Task: estimate the LDA result for BaAlGaTe₄ (P-42m).
Answer: longitudinal wave velocity of the polycrystalline aggregate 3.011 km/s, speed of sound (shear waves, polycrystal) 1.705 km/s and ΘD (elastic) 176.7 K